- pristine iridium (111) substrate, surface Ir atom (bonded to 9 Ir, and to Ru of the adsorbate; 0.1 Å above the adsorbate-free surface's top heavy atom) beside the adsorbed product of the step RuO4 → RuO3* + O*, at a coverage of 0.98/nm²: RPBE ΔSCF on r2SCAN+rVV10 geometries (remark: its lab check passed, but had no case like this; the product may have lower forms) Ir 4f7/2 core-level binding energy relative to E_F (calibrated against one experimental peak) 60.55 eV, iridium 4f7/2 core-electron binding energy shift (ΔCEBE) from the same level in the substrate -0.26 eV